Calculated properties

Within RPBE on r2SCAN+rVV10 geometries, a short-circuited Ir(111)/Hf0.5Zr0.5O2(111)/Ir(111) capacitor with the film in the ferroelectric Pca2_1 phase (6 cation planes thick, ordered alloy, fcc Ir strained to fit the film, abrupt single-domain model, polarization counted from cubic fluorite, with 1/2 O added and 1/2 H added for each outermost cation at its top interface, polarized toward the top interface) (remark: not checked against measurements; includes any change in the interface's reconstruction) is found to have an interface hydroxylation energy vs. O2 and H2 at 0 K, without corrections of -2.00 eV per OH added.